{"compound": "one Ir adatom on bare α-quartz SiO2(0001) with a siloxane-closed (Si–O–Si) termination", "method": "r2SCAN+rVV10", "distance to the nearest O atom (at its lowest site) [Å]": 1.95, "height above the clean surface's outermost atom (at its lowest site) [Å]": 0.25, "Bader charge (at its lowest site) [e]": -0.22, "magnitude of its Hirshfeld spin moment (at its lowest site) [μB]": 0.81}
{"compound": "phosphosilicate glass (PSG) with P:Si = 1:8 (Si32P4O74 model)", "system": "reaction Si-O + CH3OH → Si-OCH3 + H-O of one molecule with one Si-O bond, single typical site: bond length 1.61 Å, Si under attack with 4 O neighbors, departing O with 2 Si neighbors and a bond angle of 162°", "method": "PBE0-D3(BJ) on r2SCAN+rVV10 geometries", "remark": "the glass is a bond-switching model", "calculated gap of the cell at Γ (before the molecule comes) [eV]": 7.79, "calculated gap of the cell at Γ (with the molecule beside it, before it reacts) [eV]": 7.15, "calculated gap of the cell at Γ (at the transition state) [eV]": 7.65, "calculated gap of the cell at Γ (in the product) [eV]": 7.55}
{"compound": "Si3H8(ads) → SiH3SiHSiH3(ads) + H(ads) on iPr-dad-precovered (0.6 nm⁻²) Co/Si-terminated CoSi(100)", "system": "1.56 nm² cell, iPr-dad: 1,4-diisopropyl-1,4-diazabutadiene", "method": "rev-vdW-DF2", "Si-H distance in the transition state (breaking bond) [Å]": 2.78, "magnitude of the transition state's imaginary frequency (rigid slab) [cm-1]": 483, "net Bader charge on the adsorbate in the transition state [e]": -0.24, "zero-point correction to the forward barrier [eV]": -0.07}
{"compound": "Cu2O", "space_group": "Pn-3m", "system": "Mg on Cu's site, net spin 0 μB at charge +1 and 1 μB at charge 0", "method": "DD-r2SCAN", "remark": "it has rearranged away from the named sites", "mass-weighted displacement ΔQ between the charge states (+1/0) [amu^½ Å]": 2.47, "largest displacement of an atom between the charge states (+1/0) [Å]": 0.13}
{"compound": "amorphous HfO2 bearing 6.7 OH groups per square nanometer", "system": "C atom (bonded to 2 H and O, and to O of the surface) of intact adsorbed HCHO, adsorbate coverage of 0.84 per nm²", "method": "r2SCAN ΔSCF on r2SCAN+rVV10 geometries", "remark": "its lab check passed, but had no case like this; one small patch, and a learned potential made the glass; at best metastable, as a reacted form is lower; a bond of the surface opens", "core-level C 1s binding energy (from the vacuum level of the adsorbate-free surface, calibrated to one measured line) [eV]": 293.09}
{"compound": "amorphous mixed oxide of indium, gallium and zinc in the atomic proportions 3:1:1", "system": "O atom (of those within 4 Å) whose 1s level changes most at an O vacancy holding two H (charge 0)", "method": "LAK on r2SCAN geometries", "remark": "such values missed their lab check; a learned potential made the glass; some sites aren't minima in HSE06; some sites include a lasting rearrangement of the glass", "size of the quadrupole coupling C_Q of ¹⁷O (mean over 8 sites) [MHz]": 3.45, "size of the quadrupole coupling C_Q of ¹⁷O (lowest of 8 sites) [MHz]": 2.19, "size of the quadrupole coupling C_Q of ¹⁷O (highest of 8 sites) [MHz]": 5.36, "scatter (1σ) of the size of the quadrupole coupling C_Q of ¹⁷O (over 8 sites) [MHz]": 1.13}
{"compound": "Mg substituting for Al at the coincidence interface of Al-terminated θ-CuAl2(001) with two sheets of graphene", "system": "1.08 nm² per solute atom, 3:20 coincidence of surface unit cells, 15° in-plane rotation, strain in graphene of 3.5% and -0.4%", "method": "r2SCAN+rVV10", "remark": "not checked against measurements; an idealized interface, with no sites tried inside the graphene", "free-surface segregation energy from a substitutional site in bulk CuAl2 (negative if bound) (solute on the graphene fracture surface) [eV]": 2.36}
{"compound": "elementary step OCFO* + * → CO2* + F* on Ir(100)", "method": "rev-vdW-DF2", "remark": "this method missed its lab check; the saddle is mainly another motion than the bond's breaking", "activation barrier from the adsorbed reactant [eV]": 0.99}
{"compound": "gas-phase ion-pair formation e⁻ + PMe2(SiMe3) → PMe2⁻ + SiMe3⁺ + e⁻", "method": "CCSD(T)//ωB97X-D3(BJ)", "remark": "not checked against measurements", "thermochemical threshold energy at 0 K [eV]": 8.72}
{"compound": "C-type Y2O3", "system": "Y-site Al (Al(Y)), Y site type: 6 × O at mean 2.28 Å, spin polarization 0 μB at q = 0 and 1 μB at q = -1", "method": "HISS", "remark": "such values missed their lab check", "vertical photoionization energy (electron release from charge -1) [eV]": 1.78}
{"compound": "initially unpassivated silicon (111), 2×2 adatom model with rest atoms, after adsorbing 15.6 chlorine atoms per nm²", "system": "surface unit cell of 1.53 nm²", "method": "r2SCAN+rVV10", "remark": "a rebuilt layer, which a real surface needn't reach", "mean Bader charge before the modification (lifted surface Si bonded to 3 Cl of the added atoms) [e]": 0.35, "mean Bader charge after the modification (lifted surface Si bonded to 3 Cl of the added atoms) [e]": 2.26}
{"compound": "the aqueous cleavage of the Si-N bond of Si(NH2)(OH)2-NHSiH3 (a cluster model of silicon nitride) by water (helped by NH3)", "system": "3 further explicit waters, etchant at 1 mol/L, associative path", "method": "ωB97M-V/SMD//B3LYP-D4", "remark": "this method missed its lab check", "electronic energy of the third intermediate relative to the separated reactants (adduct) [kJ/mol]": -42.0, "electronic energy of the fourth transition state relative to the separated reactants (H transfer) [kJ/mol]": -32.7, "electronic energy of the fourth intermediate relative to the separated reactants (adduct) [kJ/mol]": -55.9, "electronic energy of the fifth transition state relative to the separated reactants (Si-N breaks) [kJ/mol]": -52.8, "electronic energy of the product complex relative to the separated reactants [kJ/mol]": -70.2}
{"compound": "amorphous mixed oxide of indium, gallium and zinc in the atomic proportions 2:1:2", "system": "O atom (bonded to 2 In and 2 Ga; 2.78 Å from the defect) at interstitial H (charge -1; as H on metal; nearest metals Zn at 1.6 Å, In at 2.1 Å, In at 2.6 Å, In at 3.0 Å and In at 3.4 Å)", "method": "DFT (r2SCAN)", "remark": "such values missed their lab check; a learned potential made the glass; usually not the lowest form at this charge", "quadrupole coupling C_Q of ¹⁷O [MHz]": 2.02, "field-gradient asymmetry η": 0.30}
{"compound": "aqueous reaction SiF3-NHSiH3 + OH⁻ (Si–N scission, SiN_x cluster model)", "system": "microsolvated by 6 extra waters, 1 mol/L etchant, associative route", "method": "ωB97M-V/C-PCM//B3LYP-D4", "remark": "this method missed its lab check; the change with temperature is unreliable; ωB97M-V's Si-N barriers are far below those from measured etch rates", "log10 of the Eyring rate per bond in s⁻¹ (80 °C, 1 mol/L of etchant)": 3.6}
{"compound": "pristine (010) surface of β-Ga2O3", "system": "ordered monolayer of the alcohol C12H26O (R-OH → RO* + H*, R = dodecyl, H* on a surface anion), 1-molecule cell, 1.46 molecules/nm²", "method": "r2SCAN+rVV10 on rev-vdW-DF2 geometries", "remark": "this kind of calculation missed its lab check; such changes were mostly too negative; includes a rearrangement of the surface", "change in work function on coating (the step in the vacuum level, with no band bending) [eV]": -0.10}
{"compound": "amorphous ternary oxide containing indium and zinc in a mole ratio of 1 to 3", "system": "O atom (bonded to 1 In and 3 Zn; 3.83 Å from the defect) at interstitial H (charge -1; as H on metal; nearest metals Zn at 1.6 Å, Zn at 1.7 Å, Zn at 2.8 Å, Zn at 3.1 Å and Zn at 3.2 Å)", "method": "LAK on r2SCAN geometries", "remark": "such values missed their lab check; a learned potential made the glass; usually not the lowest form at this charge; includes a lasting rearrangement of the glass", "quadrupole coupling C_Q of ¹⁷O [MHz]": -1.79}